Simulation summary

With r²SCAN+rVV10, we obtain for As1 Ca2 in Cmcm, No. 63 a heat of formation of -1.1 eV/atom.
With r²SCAN+U, we obtain for a statistically disordered mixed crystal of Ba2V0.25Fe0.75O4 in P2_1/c, No. 14 a heat of formation of -2.6 eV/atom.
With DFT (r2SCAN), we obtain for Nb14 S5 in Pnma, No. 62 a heat of formation of -0.6 eV/atom.
Calculations on BiMnCl6 in C2 with r²SCAN+U+rVV10 yield a heat of formation of -1.2 eV/atom.
Calculations on a statistically disordered mixed crystal of Ca0.75Sr2.25SiO in Pnma, No. 62 with r²SCAN+rVV10 yield a heat of formation of -1.5 eV/atom.
With r²SCAN+U, we obtain for a random alloy of LaTi0.125Ga0.875O3 in Pnma a heat of formation of -3.1 eV/atom.
Calculations on a statistically disordered mixed crystal of Ag0.25Cu0.75InTe2 in I-42d, No. 122 with r²SCAN+rVV10 yield a heat of formation of -0.3 eV/atom.
Calculations on a random alloy of Ga1.5Al0.5Se3 in Cc with DFT (r2SCAN) yield a heat of formation of -0.8 eV/atom.
Calculations on S2 Sc3 Se2 in C2/m, No. 12 with DFT (r2SCAN) yield a heat of formation of -2.1 eV/atom.
With DFT (r2SCAN), we obtain for a random alloy of Al0.633Mn0.367As in F-43m a heat of formation of -0.4 eV/atom.
Calculations on Br12 Ni1 Sc7 in R-3, No. 148 with r²SCAN+rVV10 yield a heat of formation of -1.7 eV/atom.
Calculations on Sb2 Si1 Zr6 in P-62m, No. 189 with DFT (r2SCAN) yield a heat of formation of -0.8 eV/atom.